r²SCAN gives a complex of molybdenum at the indium position and carbon at the oxygen position in bixbyite indium oxide (Ia$\bar{3}$) (q = +1, 6-fold coordinated In site, host In–O bond lengths 2.13–2.23 Å) (remark: such values missed their lab check) an initial-state ΔBE(O 1s) vs. defect-free crystal (single atom at r = 2.2 Å from defect center) of 0.87 eV, an initial-state ΔBE(O 1s) vs. defect-free crystal (single atom at r = 2.3 Å from defect center) of 1.01 eV, an oxygen 1s initial-state core-level shift (CLS) in binding energy with respect to the pristine crystal, for the one atom with the lower value among 2 inequivalent types 2.4 Å from the center of the defect of 0.40 eV, an initial-state O 1s core-level binding energy shift relative to the pristine crystal for an atom 2.4 Å from the defect center (higher value of 2 inequivalent site types at that distance) of 0.91 eV, an initial-state ΔBE(O 1s) vs. defect-free crystal (single atom at r = 3.3 Å from defect center) of 0.04 eV and an initial-state ΔBE(O 1s) vs. defect-free crystal (single atom at r = 3.5 Å from defect center) of 0.35 eV.
r2SCAN-D4/SMD//B3LYP-D4 predicts that the aqueous cleavage of the Ge-O bond of Ge(GeH3)3-OH (a cluster model of germanium) by F⁻ (explicit solvation by 3 further H2O, 1 mol dm⁻³ etchant, by an associative mechanism) (remark: this method missed its lab check; the change with temperature is unreliable; rough, as its top isn't a saddle) has a log10 of the per-bond transition state theory rate in s⁻¹ at 80 °C in 1 M etchant of 0.5.
HSE06 gives interstitial aluminum in ZrSiO$_4$ (zirconium silicate) (I4$_1$/amd) (Δμ$_i$ = 0 for all elements, relative to the elemental phases) (remark: a lower state may be missing; not checked against measurements) a defect formation energy E^f for a mid-gap Fermi level of -0.17 eV, a most stable charge state with the Fermi level at midgap of 3 e, a defect formation energy ΔH$_D$,q (q = +3, E$_F$ = E$_V$) of -9.86 eV, a defect formation energy ΔH$_D$,q (q = +1, E$_F$ = E$_V$) of -0.23 eV and a defect formation energy ΔH$_D$,q (q = 0, E$_F$ = E$_V$) of 5.26 eV.
r2SCAN on HSE06 geometries gives substitutional osmium in cubic diamond (carbon) (charge +1, spin 1/2, about D2d symmetry, nucleus: C with 4 C at 1.54 to 1.56 Å, 2.97 Å from the atom with the most spin, mean of 8 alike) (remark: another electronic state than HSE06's) a net spin within the atom's Voronoi cell of 0.000 electrons.
HSE06 gives antimony at the hafnium position in hafnon (hafnium silicate) (net spin moment: 0 μB for charge -3, 1 μB for charge -4) (remark: one charge is never the lowest (negative U); such barriers missed their lab check, and real ones can be far lower) a classical electron capture barrier at charge -3 from the configuration coordinate diagram of 0.13 eV and a Marcus barrier for conduction-band electron capture by the -3 charge state of 0.12 eV.
r2SCAN+rVV10 gives a single W atom adsorbed at an A-type, square-microfaceted step of Zr(0001) (remark: the adatom is metastable, as it's lower once it enters or rearranges the surface; the slab's magnetism may be an artefact) an adatom energy at the step bottom relative to the terrace of -1.566 eV.
r²SCAN predicts that iridium diffusion via vacancies in MoP (molybdenum phosphide) (P$\bar{6}$m2) (replacing molybdenum, with a molybdenum-site vacancy as its partner) (remark: a structure wasn't relaxed in its final electronic state) has a net Bader charge of the Ir atom in the transition state of -0.26 e, a μ(Ir) at the transition state of 0.01 Bohr magnetons, a saddle-point relaxation volume of 4.1 Å3, a shortest Ir–P separation in the transition-state geometry of 2.45 Å and a shortest Ir–Mo separation in the transition-state geometry of 3.16 Å.
RPBE ΔSCF on r2SCAN+rVV10 geometries predicts that an O atom (in CO; bonded to C) of reacted CO2 (split into O (on Al) and CO (on Al)) on bare Al(111) surface (0.91 nm⁻² coverage) (remark: its lab check passed, but had no case like this; other products may be lower) has an E$_B$(O 1s) (E$_F$ = 0, calibrated to one experimental line) of 532.56 eV.